Sr2AuZn2 in C2/m, no. 12 by r²SCAN -> hyperbolic window width 0.00 eV, mean ε2 over 800–2500 nm (interband only, no Drude term) 40
La2Ni2Ga in Immm, no. 71 by r²SCAN -> hyperbolic window width 0.00 eV, mean ε2 over 800–2500 nm (interband only, no Drude term) 39
HoZn3 in Pnma by r²SCAN -> hyperbolic window width 0.00 eV, mean ε2 over 800–2500 nm (interband only, no Drude term) 39
TaNbPd2 in Pmmm, no. 47 by r²SCAN -> hyperbolic window width 0.00 eV, mean ε2 over 800–2500 nm (interband only, no Drude term) 41
La2Pd4InSn3 in P-4m2 by r²SCAN -> hyperbolic window width 0.00 eV, mean ε2 over 800–2500 nm (interband only, no Drude term) 26
NbPdGa in I4mm, no. 107 by r²SCAN -> hyperbolic window width 0.00 eV, mean ε2 over 800–2500 nm (interband only, no Drude term) 30
CaScRh2 in P4/mmm, no. 123 by r²SCAN -> hyperbolic window width 0.00 eV, mean ε2 over 800–2500 nm (interband only, no Drude term) 28
Y3ZrNi8 in R3m, no. 160 by r²SCAN -> hyperbolic window width 0.00 eV, mean ε2 over 800–2500 nm (interband only, no Drude term) 55
La2PtCuSn4 in Amm2, no. 38 by r²SCAN -> hyperbolic window width 0.00 eV, mean ε2 over 800–2500 nm (interband only, no Drude term) 36
La6ZnAl5 in Cmmm, no. 65 by r²SCAN -> hyperbolic window width 0.00 eV, mean ε2 over 800–2500 nm (interband only, no Drude term) 31
ScZr2Ti3N6 in C2/m, no. 12 by r²SCAN -> hyperbolic window width 0.00 eV, mean ε2 over 800–2500 nm (interband only, no Drude term) 18
Sr2Ag2Ge in C2/m, no. 12 by r²SCAN -> hyperbolic window width 0.00 eV, mean ε2 over 800–2500 nm (interband only, no Drude term) 29
TlAgSbBr6 in P-31c, no. 163 by r2SCAN+rVV10 -> hyperbolic window width 0.00 eV, mean ε2 over 800–2500 nm (interband only, no Drude term) 4.4
Pt4Zn5Ga2 in P2/m by r²SCAN -> hyperbolic window width 0.00 eV, mean ε2 over 800–2500 nm (interband only, no Drude term) 33
Y3Au7Al4 in C2/m by r²SCAN -> hyperbolic window width 0.00 eV, mean ε2 over 800–2500 nm (interband only, no Drude term) 45
CaAu2Ga in P6_3/mmc, no. 194 by r²SCAN -> hyperbolic window width 0.00 eV, mean ε2 over 800–2500 nm (interband only, no Drude term) 43